Calculated properties

At the AM05 level, lanthanum on the yttrium site in hexagonal CaYPd4Al2 in #187 (site fraction 1/4) shows an average DOS within approximately ±0.4 eV of the Fermi level of 0.512 states/eV per atom.
According to r2SCAN, lead on the vanadium site in alpha-V2O5 (site fraction 1/8) has a unit-cell parameter a of 3.571 angstrom, a b lattice parameter of 12.14 angstrom, a lattice parameter c of 4.185 angstrom, a doped-site bond distance d_avg, averaged over the 5 nearest neighbours of 2.122 angstrom and a ΔV_atom/V_atom of 1.736 %.
At the HSE06 level, neutral thallium on the chlorine site (site 1 of 2) in tetragonal AgCuTl2Cl6 in #139 (cell size N_atoms = 30) shows an average DOS within approximately ±0.4 eV of the Fermi level of 0.229 states/eV per atom.
At the r2SCAN level, W substituting for Fe in L10 NiFe in P4/mmm (1 in 16) shows a substitution energy E_sub of 0.9 eV.
At the r2SCAN level, bismuth on the lead site in α-PbO2 in #60 (site fraction 1/8) shows a calculated HOMO-LUMO gap of 0.000 eV.
According to HSEsol, Pd substituting for Ni in ScRhNiZn in F-43m (1 in 8) has an average DOS within approximately ±0.4 eV of the Fermi level of 0.358 states/eV per atom.
At the HSE12 level, nitrogen on the oxygen site in rhombohedral HfZr3O in #166 (site fraction 1/7) shows an average DOS within approximately ±0.4 eV of the Fermi level of 0.528 states/eV per atom.
According to PBEsol, a (010)-cut slab of Nb2C (thickness ~8 Å, V replacing the outermost Nb atoms) has an average nearest-neighbour interatomic distance of 2.054 angstrom, a vertical height h between the lowest and highest atoms of 6.002 angstrom and a substituent–host NN distance in the slab of 1.970 angstrom.